Simulation summary

Q: What does r2SCAN give for the neutral V_Mg defect in magnesium ruthenium oxide (MgRuO4) (space group Pnc2) (24-atom cell)?
A: The density of states within about 0.4 eV of the Fermi level is 0.396 states/eV per atom.

Q: What does PBEsol give for TaRhNiZn intermetallic (space group I-4m2) (remark: doubtful: the average over energy may be far from the value at the Fermi level itself, and can even change the other way)?
A: The density of states within about 0.4 eV of the Fermi level is 0.574 states/eV per atom.

Q: What does r2SCAN+SOC give for a neutral Y vacancy in YCu4P2 (space group P42/mnm) (28-atom cell)?
A: The density of states within about 0.4 eV of the Fermi level is 0.222 states/eV per atom.

Task: estimate the PBEsol result for the Hf_La defect (8-fold site) in lanthanum copper oxide (La4CuO7) (space group C2/m) (25% Hf).
Answer: density of states within about 0.4 eV of the Fermi level 0.000 states/eV per atom

Task: estimate the optB86b-vdW result for the neutral V_Sc defect in ScTaCr4 intermetallic (space group F-43m) (24-atom cell).
Answer: density of states within about 0.4 eV of the Fermi level 1.033 states/eV per atom

Q: What does HSE06+D3(BJ) give for the neutral Te_S defect (site 2 of 7) in W3VS7Te (space group P3m1) (36-atom cell)?
A: The density of states within about 0.4 eV of the Fermi level is 0.055 states/eV per atom, the spin polarisation near the Fermi level is -65.06 %, the net spin moment of the cell is 3 μB and the largest spin moment on one atom is 1.063 μB.

Q: What does TM give for a neutral Se-on-W antisite (site 1 of 3) in W3ReS4Se4 (space group Pmm2) (24-atom cell)?
A: The density of states within about 0.4 eV of the Fermi level is 0.411 states/eV per atom, the net spin moment of the cell is 0.046 μB and the largest spin moment on one atom is 0.024 μB.

Q: What does r2SCAN+SOC give for the neutral V_Cu defect (next to 8 Au and 6 Cu) in MgAu5Cu4 intermetallic (space group P4/mmm) (40-atom cell)?
A: The density of states within about 0.4 eV of the Fermi level is 0.288 states/eV per atom.

Task: estimate the AM05 result for V3Cr3W2 intermetallic (space group R-3m).
Answer: density of states within about 0.4 eV of the Fermi level 0.797 states/eV per atom

Q: What does optB86b-vdW give for V2GaC (space group P63/mmc)?
A: The density of states within about 0.4 eV of the Fermi level is 0.588 states/eV per atom.

Q: What does GAM give for the Pb_Hf defect (site 2 of 2) in hafnium titanium nitride (Hf3Ti4N7) (space group R-3m) (16.7% Pb)?
A: The density of states within about 0.4 eV of the Fermi level is 0.348 states/eV per atom.

Q: What does PBEsol give for the F_O defect (site 1 of 4) in niobium titanium vanadium oxide (Nb2TiVO8) (space group Imm2) (1 in 24)?
A: The density of states within about 0.4 eV of the Fermi level is 0.479 states/eV per atom, the spin polarisation near the Fermi level is 34.94 %, the net spin moment of the cell is 9.112 μB and the largest spin moment on one atom is 1.565 μB.

Task: estimate the PBEsol result for the Zn_Ag defect in AgCu6 intermetallic (space group I4/mmm) (1 in 5).
Answer: density of states within about 0.4 eV of the Fermi level 0.292 states/eV per atom

Q: What does HSE06 give for MnPt4Co3Ni intermetallic (space group Imm2)?
A: The density of states within about 0.4 eV of the Fermi level is 0.390 states/eV per atom, the spin polarisation near the Fermi level is -4.58 % and the largest spin moment on one atom is 4.163 μB.

Task: estimate the PBEsol result for AgSn5 intermetallic (space group Fmmm).
Answer: density of states within about 0.4 eV of the Fermi level 0.441 states/eV per atom

Q: What does SOGGA give for the neutral V_Rh defect in ZrRh2Cu intermetallic (space group P4/mmm) (32-atom cell) (remark: doubtful)?
A: The density of states within about 0.4 eV of the Fermi level is 0.759 states/eV per atom.